Computed values

C3≡Si• dangling bond near the Al$_2$O$_3$/4H-SiC(0001) interface, 0.8 Å into the 4H-SiC from interface 1, the Si face, (0001), of 4H-SiC against Al2O3, total charge 0, reaction: Si• + NH3 → Si-NH2 + H | LC-ωPBE (remark: one path at one site in one model; an end point may not be fully relaxed; more than one step, with one saddle converged; not checked against measurements) | energy of the transition state relative to the neutral dangling bond alone and NH3 in the gas: 1.19 eV